Q: What does optB88-vdW give for RbKCaSnO4 (P2/m)?
A: The formation enthalpy is -2.2 eV/atom.

Task: estimate the SevenNet-0+D3(BJ) (machine-learned potential) result for CaWS₄ (I4₁/a).
Answer: cell volume per atom 23 A^3/atom